First-principles data

Compound	Case	Method	Remark	Result
amorphous In-Ga-O with In:Ga = 3:1	O atom (bonded to 2 In and 1 Ga; 3.14 Å from the defect) at interstitial H (charge +1; as a hydroxyl; nearest metals In at 2.6 Å, Ga at 2.6 Å, Ga at 2.7 Å, In at 2.9 Å and In at 2.9 Å)	r2SCAN meta-GGA	such values missed their lab check; a learned potential made the glass	¹⁷O C_Q 5.65 MHz; quadrupolar asymmetry 0.54
amorphous In-Ga-Zn-O (In:Ga:Zn = 3:1:1)	O atom (bonded to 1 In and 2 Ga; 3.95 Å from the defect) at an O vacancy holding two H (charge +2; as one H on metal and a hydroxyl; the missing O was bonded to 1 In and 2 Ga; nearest metals Ga at 1.9 Å, Ga at 2.2 Å, In at 2.8 Å, In at 3.4 Å and In at 3.5 Å)	LAK on r2SCAN geometries	such values missed their lab check; a learned potential made the glass	¹⁷O C_Q 3.76 MHz
amorphous Ga-Zn-O with Ga:Zn = 1:1	O atom (bonded to 2 Ga and 1 Zn; 3.04 Å from the defect) at an O vacancy holding two H (charge +2; as one H on metal and a hydroxyl; the missing O was bonded to 2 Ga and 1 Zn; nearest metals Ga at 1.7 Å, Ga at 1.9 Å, Zn at 2.3 Å, Zn at 2.7 Å and Ga at 3.4 Å)	LAK on r2SCAN geometries	such values missed their lab check; a learned potential made the glass; the sign means little, as η is near 1	¹⁷O C_Q -4.06 MHz
amorphous In-Zn-O with In:Zn = 5:1	O atom (bonded to 3 In and 1 Zn at 1.92 to 2.44 Å), pristine, quenched model 7	HSE06 on r2SCAN geometries	such values missed their lab check; a learned potential made the glass	¹⁷O C_Q 2.97 MHz
glassy In2O3	O atom (bonded to 4 In; 3.14 Å from the defect) at an O vacancy with one H 2.5 Å away (charge -1; as H on metal; the missing O was bonded to 3 In; the metals nearest to the vacant site are In at 1.7 Å, In at 2.0 Å, In at 2.5 Å, In at 3.3 Å and In at 4.0 Å)	LAK on r2SCAN geometries	such values missed their lab check; a learned potential made the glass; it may ionize in a larger cell; metals trap two of the electrons, and in HSE06 such forms are almost never as stable as charge +1	¹⁷O C_Q 1.45 MHz
amorphous In-Ga oxide (In:Ga = 1:5)	O atom (bonded to 1 In and 2 Ga at 1.81 to 2.15 Å), defect-free, quenched sample 6	HSE06 on r2SCAN geometries	such values missed their lab check; a learned potential made the glass	¹⁷O C_Q 4.52 MHz
amorphous Ga-Zn oxide (Ga:Zn = 5:1)	O atom (bonded to 3 Ga at 1.86 to 1.93 Å) (the higher in coupling of 2 such), defect-free, quenched sample 7	HSE06 on r2SCAN geometries	such values missed their lab check; a learned potential made the glass	¹⁷O C_Q 5.09 MHz
amorphous Ga-Zn oxide (Ga:Zn = 1:5)	O atom (bonded to 4 Zn; 3.27 Å from the defect) at interstitial H (charge +1; as a hydroxyl; nearest metals Zn at 2.5 Å, Ga at 2.5 Å, Zn at 2.5 Å, Zn at 2.6 Å and Zn at 2.7 Å)	HSE06 on r2SCAN geometries	such values missed their lab check; a learned potential made the glass	¹⁷O C_Q 1.55 MHz
amorphous In-Zn oxide (In:Zn = 1:5)	O atom (bonded to 1 In and 2 Zn; 3.53 Å from the defect) at an O vacancy (charge +2; the missing O was bonded to 1 In and 3 Zn; nearest metals Zn at 1.7 Å, Zn at 1.9 Å, Zn at 2.5 Å, In at 2.7 Å and Zn at 3.3 Å)	r2SCAN meta-GGA	such values missed their lab check; a learned potential made the glass; includes a lasting rearrangement of the glass	¹⁷O C_Q -2.99 MHz; quadrupolar asymmetry 0.45
amorphous In-Ga-Zn oxide (In:Ga:Zn = 3:2:1)	O atom (bonded to 1 In and 2 Ga; 2.83 Å from the defect) at an O vacancy (charge 0; the missing O was bonded to 1 In, 1 Ga and 1 Zn; nearest metals Zn at 1.6 Å, Ga at 1.6 Å, In at 2.2 Å, Ga at 3.2 Å and Ga at 3.7 Å)	r2SCAN meta-GGA	such values missed their lab check; a learned potential made the glass	¹⁷O C_Q 5.67 MHz; quadrupolar asymmetry 0.32
amorphous In-Ga-O with In:Ga = 1:2	O atom (bonded to 4 Ga; 2.73 Å from the defect) at an O vacancy (charge +2; the missing O was bonded to 1 In and 2 Ga; nearest metals Ga at 1.7 Å, Ga at 2.0 Å, In at 2.5 Å, Ga at 3.0 Å and Ga at 3.0 Å)	HSE06 on r2SCAN geometries	such values missed their lab check; a learned potential made the glass	¹⁷O C_Q -3.16 MHz
amorphous Ga-Zn-O with Ga:Zn = 1:2	O atom (bonded to 2 Ga and 2 Zn; 3.12 Å from the defect) at an O vacancy with one H 2.6 Å away (charge -1; as H on metal; the missing O was bonded to 4 Zn; the metals nearest to the vacant site are Zn at 1.5 Å, Zn at 1.6 Å, Zn at 1.8 Å, Zn at 2.1 Å and Zn at 3.5 Å)	r2SCAN meta-GGA	such values missed their lab check; a learned potential made the glass; metals trap two of the electrons, and in HSE06 such forms are almost never as stable as charge +1	¹⁷O C_Q 2.22 MHz; quadrupolar asymmetry 0.23
amorphous In-Ga-O with In:Ga = 2:1	O atom (bonded to 1 In and 2 Ga; 2.56 Å from the defect) at interstitial H (charge -1; as H on metal; nearest metals Ga at 1.7 Å, In at 1.9 Å, In at 2.9 Å, In at 3.2 Å and Ga at 3.6 Å)	r2SCAN meta-GGA	such values missed their lab check; a learned potential made the glass; usually not the lowest form at this charge	¹⁷O C_Q 6.27 MHz; quadrupolar asymmetry 0.33
amorphous In-Ga-Zn-O (In:Ga:Zn = 2:1:2)	O atom (bonded to 1 In and 3 Zn; 3.99 Å from the defect) at interstitial H (charge +1; as a hydroxyl; nearest metals Zn at 2.5 Å, In at 2.7 Å, Zn at 2.7 Å, In at 2.8 Å and In at 3.5 Å)	HSE06 on r2SCAN geometries	such values missed their lab check; a learned potential made the glass; includes a lasting rearrangement of the glass	¹⁷O C_Q 3.01 MHz
amorphous In-Ga-Zn-O (In:Ga:Zn = 2:1:1)	O atom (bonded to 3 In and 1 Ga; 3.21 Å from the defect) at an O vacancy holding one H (charge +1; as H on metal; the missing O was bonded to 3 In and 1 Zn; nearest metals In at 2.0 Å, Zn at 2.0 Å, In at 2.3 Å, In at 2.4 Å and Ga at 3.2 Å)	r2SCAN meta-GGA	such values missed their lab check; a learned potential made the glass	¹⁷O C_Q 1.72 MHz; quadrupolar asymmetry 0.88
amorphous In-Ga-Zn-O (In:Ga:Zn = 1:4:1)	O atom (bonded to 2 Ga and 1 Zn; 3.29 Å from the defect) at interstitial H (charge -1; as H on metal; nearest metals Zn at 1.6 Å, Ga at 1.8 Å, Ga at 2.4 Å, Ga at 2.8 Å and Ga at 2.9 Å)	r2SCAN meta-GGA	such values missed their lab check; a learned potential made the glass; usually not the lowest form at this charge; includes a lasting rearrangement of the glass	¹⁷O C_Q 2.07 MHz; quadrupolar asymmetry 0.85
amorphous In-Ga-Zn-O (In:Ga:Zn = 5:1:6)	O atom (neighbours In at 2.06 Å (which has 6 O), In at 2.08 Å (5 O), In at 2.14 Å (6 O); 3.62 Å from the defect) at an O vacancy (charge 0; the missing O was bonded to 4 Zn; nearest metals Zn at 1.5 Å, Zn at 1.6 Å, Zn at 1.7 Å, Zn at 2.9 Å and Zn at 3.2 Å)	r2SCAN meta-GGA	such values missed their lab check; a learned potential made the glass	¹⁷O C_Q 4.16 MHz; quadrupolar asymmetry 0.47
low-density a-InGaZnO4 (ρ = 5.24 g/cm³)	O atom (bonded to 2 Ga and 1 Zn; 3.17 Å from the defect) at interstitial H (charge +1; as a hydroxyl; nearest metals Ga at 2.4 Å, In at 2.6 Å, Zn at 2.7 Å, Ga at 2.9 Å and Zn at 3.4 Å)	HSE06 on r2SCAN geometries	such values missed their lab check; a learned potential made the glass	¹⁷O C_Q 5.11 MHz
amorphous In-Zn-O with In:Zn = 2:1	O atom (bonded to 1 In and 3 Zn; 3.76 Å from the defect) at an O vacancy (charge +2; the missing O was bonded to 1 In and 3 Zn; nearest metals Zn at 1.8 Å, Zn at 2.0 Å, In at 2.7 Å, Zn at 2.7 Å and In at 3.3 Å)	HSE06 on r2SCAN geometries	such values missed their lab check; a learned potential made the glass	¹⁷O C_Q 2.60 MHz
amorphous In-Ga-Zn-O (In:Ga:Zn = 2:1:3)	O atom (bonded to 1 In, 1 Ga and 1 Zn; 2.91 Å from the defect) at an O vacancy holding one H (charge +1; as H on metal; the missing O was bonded to 2 In and 1 Ga; nearest metals In at 2.1 Å, In at 2.3 Å, Ga at 2.7 Å, Zn at 3.0 Å and Ga at 3.2 Å)	HSE06 on r2SCAN geometries	such values missed their lab check; a learned potential made the glass; includes a lasting rearrangement of the glass	¹⁷O C_Q 5.56 MHz
amorphous In-Ga-Zn-O (In:Ga:Zn = 1:2:1)	O atom (bonded to 1 In, 2 Ga and 1 Zn; 3.51 Å from the defect) at an O vacancy (charge 0; the missing O was bonded to 1 In and 2 Zn; nearest metals Zn at 1.6 Å, In at 1.6 Å, Zn at 1.9 Å, Ga at 3.4 Å and Ga at 3.6 Å)	HSE06 on r2SCAN geometries	such values missed their lab check; a learned potential made the glass	¹⁷O C_Q -3.26 MHz
amorphous In-Zn oxide (In:Zn = 1:3)	O atom (bonded to 3 In and 1 Zn; 3.28 Å from the defect) at an O vacancy holding two H (charge 0; as two H on metals; the missing O was bonded to 4 Zn; nearest metals Zn at 1.7 Å, Zn at 2.0 Å, Zn at 2.5 Å, Zn at 3.1 Å and Zn at 3.4 Å)	HSE06 on r2SCAN geometries	such values missed their lab check; a learned potential made the glass; includes a lasting rearrangement of the glass	¹⁷O C_Q 3.01 MHz
amorphous In-Ga-Zn-O (In:Ga:Zn = 1:1:4)	O atom (bonded to 2 In and 2 Zn; 2.54 Å from the defect) at an O vacancy (charge +2; the missing O was bonded to 2 In and 2 Zn; nearest metals Zn at 2.2 Å, Zn at 2.2 Å, Ga at 2.7 Å, In at 2.8 Å and In at 2.9 Å)	r2SCAN meta-GGA	such values missed their lab check; a learned potential made the glass	¹⁷O C_Q -3.31 MHz; quadrupolar asymmetry 0.26
amorphous In-Zn-O with In:Zn = 1:2	O atom (bonded to 1 In and 3 Zn; 3.01 Å from the defect) at interstitial H (charge -1; as a hydroxyl; nearest metals Zn at 2.5 Å, In at 2.8 Å, Zn at 2.9 Å, Zn at 3.1 Å and In at 3.1 Å)	r2SCAN meta-GGA	such values missed their lab check; a learned potential made the glass; it may ionize in a larger cell; metals trap two of the electrons, and in HSE06 such forms are almost never as stable as charge +1	¹⁷O C_Q 2.92 MHz; quadrupolar asymmetry 0.74
amorphous In-Ga-Zn-O (In:Ga:Zn = 1:3:6)	O atom (bonded to 1 Ga and 2 Zn; to 1 Ga and 3 Zn without the defect; 3.00 Å from the defect) at interstitial H (charge -1; as a hydroxyl; nearest metals Zn at 2.2 Å, Zn at 2.4 Å, Ga at 2.4 Å, Zn at 2.7 Å and Zn at 2.8 Å)	LAK on r2SCAN geometries	such values missed their lab check; a learned potential made the glass; metals trap two of the electrons, and in HSE06 such forms are almost never as stable as charge +1; includes a lasting rearrangement of the glass	¹⁷O C_Q 4.29 MHz
amorphous In-Ga-Zn-O (In:Ga:Zn = 2:3:1)	O atom (bonded to 2 In, 1 Ga and 1 Zn at 1.97 to 2.41 Å), pristine, quenched model 4	HSE06 on r2SCAN geometries	such values missed their lab check; a learned potential made the glass	¹⁷O C_Q 5.91 MHz
amorphous In-Ga-Zn oxide (In:Ga:Zn = 4:1:1)	O atom (bonded to 1 In, 1 Ga and 1 Zn at 1.82 to 2.08 Å), defect-free, quenched sample 5	HSE06 on r2SCAN geometries	such values missed their lab check; a learned potential made the glass	¹⁷O C_Q 4.48 MHz
amorphous In-Ga-O with In:Ga = 1:1	O atom (bonded to 1 In and 2 Ga; 3.96 Å from the defect) at interstitial H (charge +1; as a hydroxyl; nearest metals Ga at 2.3 Å, Ga at 2.5 Å, In at 2.7 Å, In at 2.8 Å and Ga at 3.3 Å)	r2SCAN meta-GGA	such values missed their lab check; a learned potential made the glass; includes a lasting rearrangement of the glass	¹⁷O C_Q 4.61 MHz; quadrupolar asymmetry 0.39
amorphous In-Zn-O with In:Zn = 1:1	O atom (bonded to 3 In and 1 Zn; 3.85 Å from the defect) at interstitial H (charge -1; as H on metal; nearest metals Zn at 1.6 Å, In at 2.0 Å, In at 2.7 Å, Zn at 2.7 Å and Zn at 2.8 Å)	LAK on r2SCAN geometries	such values missed their lab check; a learned potential made the glass; usually not the lowest form at this charge; includes a lasting rearrangement of the glass	¹⁷O C_Q -2.19 MHz
amorphous Ga-Zn-O with Ga:Zn = 2:1	O atom (bonded to 1 Ga and 3 Zn at 1.90 to 2.03 Å), pristine, quenched model 6	r2SCAN meta-GGA	such values missed their lab check; a learned potential made the glass	¹⁷O C_Q -3.21 MHz; quadrupolar asymmetry 0.79